First-principles data

* ScNbB2 (Pmn21), (100) face, 6.3 Å film: MACE-MPA-0 (machine-learned potential) surface formation energy 2.34 J m-2
* Ga2Al3P2As3 (Imm2), (100) face, 7.9 Å film: PBE+D3 (remark: doubtful: it includes the strain energy of another functional's geometry) surface formation energy 0.94 J m-2
* TiTaO4 (I41md), (110) surface, 4.8 Å film: r2SCAN (remark: doubtful: it includes the strain energy of another functional's geometry) surface formation energy 1.21 J m-2
* IrNiSi2 (Pmc21), (010) surface, 17.9 Å film: PBE surface formation energy 2.58 J m-2
* T′-La2CuO4, (100) face, 6.0 Å film: PBE surface formation energy 0.95 J m-2
* TaNiAl2 (I-4m2), (100) face, 3.8 Å film: LDA (remark: doubtful: it includes the strain energy of another functional's geometry) surface formation energy 2.12 J m-2
* FeB-type ZrSi, (100) face, 13.9 Å film: PBEsol surface formation energy 2.58 J m-2
* HfSnO4 (I41md), (110) face, 4.8 Å film: r2SCAN surface formation energy 1.49 J m-2
* ZrTiC2 (R-3m), (11-20) face, 8.0 Å film: r2SCAN (remark: doubtful: it includes the strain energy of another functional's geometry) surface formation energy 3.50 J m-2
* CoTe (P63/mmc), (10-10) face, 6.7 Å film: PBE (remark: doubtful: it includes the strain energy of another functional's geometry) surface formation energy 0.84 J m-2
* orthorhombic perovskite SrZrO3 (Pnma), (100) face, 11.6 Å film: PET-MAD-S 1.6 (machine-learned potential) surface formation energy 1.36 J m-2
* marcasite RuP2, (110) face, 7.7 Å film: r²SCAN+rVV10 (remark: doubtful: it includes the strain energy of another functional's geometry) surface formation energy 2.34 J m-2
* Ti2GeSi3 (C2), (100) face, 4.2 Å film: vdW-DF-C09 (remark: doubtful: it includes the strain energy of another functional's geometry) surface formation energy 1.89 J m-2
* cubic ZnS, (110) face, 9.5 Å film: PBEsol surface formation energy 0.54 J m-2
* Pd2In3 (P-3m1), (0001) surface, 5.6 Å film: SevenNet-l3i5 (machine-learned potential) surface formation energy 0.62 J m-2
* SnSiO4 (Cmmm), (010) face, 12.9 Å film: PET-OMAD-S (machine-learned potential) surface formation energy 1.24 J m-2
* CdSe (Fm-3m), (001) face, 14.3 Å film: PET-OMat-S (machine-learned potential) surface formation energy 0.23 J m-2
* η-Ta2N3, (001) face, 8.1 Å film: MACE-MPA-0 (machine-learned potential) surface formation energy 2.15 J m-2
* MnP-type PdGe (Pnma), (010) face, 3.6 Å film: LDA (remark: doubtful: it includes the strain energy of another functional's geometry) surface formation energy 1.26 J m-2
* epsilon-FeSi-type NiSi, (001) face, 8.9 Å film: PBEsol surface formation energy 1.07 J m-2
* Ir2GaPb (P-6m2), (11-20) face, 3.9 Å film: optB88-vdW (remark: doubtful: it includes the strain energy of another functional's geometry) surface formation energy 1.08 J m-2
* alpha-Ti (P63/mmc), (10-10) surface, 5.1 Å film: PET-OMat-S (machine-learned potential) surface formation energy 1.81 J m-2; vs measured: Ti (P63/mmc): mean surface energy = 1.7 J/m²
* Ga3Al2Sb5 (I-4m2), (100) face, 6.6 Å film: PBE surface formation energy 0.51 J m-2
* β-Si3N4, (0001) face, 4.4 Å film: PBEsol (remark: doubtful: it includes the strain energy of another functional's geometry) surface formation energy 3.03 J m-2; vs measured: Si3N4 (phase not stated): mean surface energy = 1.8 J/m² (clean powder)
* CrWB2 (Amm2), (010) face, 6.1 Å film: LDA (remark: doubtful) surface formation energy 4.40 J m-2
* CuBiOTe (P4/nmm), (100) surface, 8.0 Å film: r2SCAN (remark: doubtful: it includes the strain energy of another functional's geometry) surface formation energy 0.38 J m-2
* TaW (Cmmm), (100) face, 9.7 Å film: PBE surface formation energy 3.46 J m-2
* WMo (Cmmm), (010) face, 9.0 Å film: PET-MAD-S 1.6 (machine-learned potential) surface formation energy 3.25 J m-2
* CoNiSi2 (P21), (100) face, 4.4 Å film: PBEsol surface formation energy 1.60 J m-2
* Pt2GeSi (Pmn21), (100) face, 3.7 Å film: PBE surface formation energy 0.84 J m-2
* TiWAl6 (C2/m), (010) face, 3.8 Å film: MACE-MPA-0 (machine-learned potential) surface formation energy 1.87 J m-2
* AgHF2 (R-3m), (10-10) face, 7.8 Å film: r2SCAN surface formation energy 0.37 J m-2